Crystal & Functional & Remark & Average Ge Born effective charge Z* [e] & Average Se Born effective charge Z* [e] & Average Si Born effective charge Z* [e] & Average Te Born effective charge Z* [e] \\
\hline
a-Si15Ge5Te45Se35 & r2SCAN+rVV10 & a learned potential made the glass; the alloy has partly unmixed & 2.39 & -1.36 & 2.41 & 0.00 \\